Calculated properties

PBEsol+DMFT gives Ti substituting for Y (6-fold site) in Y7FeI12 in R-3 (1 in 14) a maximum PM-phase persistent d-shell moment of 2.960 Bohr magnetons and a maximum instantaneous local moment of a d shell of 3.052 Bohr magnetons.
MS1 gives the neutral point defect Vac_Rh in Zr4RuRh in P4/mmm, tetragonal (24-atom cell, chemical potentials of the pure elements) (remark: doubtful: it includes the strain energy of another functional's geometry) an E_form of 2.33 eV.
r²SCAN+SOC predicts that the point defect C_N in La6In2N in Fm-3m, cubic (1 in every 4 substituted) has a density of states within about 0.4 eV of the Fermi energy of 0.924 states/eV per atom.
r²SCAN predicts that ScCuZrSe4 in Imma, orthorhombic has an a-axis length of 7.717 Å, a b-axis lattice constant of 7.732 Å and a cell parameter along the c axis of 10.93 Å.
DFT-LDA gives a nanosheet of YPSe4 in P-1, triclinic (2 layers thick) an ionization energy of 6.06 eV.
HSE predicts that the point defect Pd_Zn in kesterite-type Cu2ZnSnS4 (1 in every 4 substituted) has a computed largest gap near EF of 0.637 eV, a computed energy gap between occupied and unoccupied states of 0.000 eV and a largest single-site spin moment (m_max) of 0.001 Bohr magnetons.
r²SCAN predicts that CrMnO2F2 in Cmmm, orthorhombic has a total magnetic moment per atom of 1.17 μ_B/atom.
r²SCAN gives the (10-10) surface of Hf2GaN in P63/mmc (11.0 Å film) an average nearest-neighbour interatomic distance of 2.352 Å, a film thickness measured between the outermost atomic centers of 9.738 Å and a shortest nearest-neighbor distance of 2.174 Å.